First-principles data

Crystal & Space group & Case & Functional & Bader charge of Cr [e] & Magnetic moment of Cr [μB] & Relaxation volume [Å³] & Shortest Cr-Si distance [Å] & Shortest Cr-Nb distance [Å] \\
\hline
NbSi$_{2}$ (niobium disilicide) & P6$_{2}$22 & chromium substituting for niobium & r2SCAN & 0.61 & 1.64 & -6.3 & 2.55 & 3.25 \\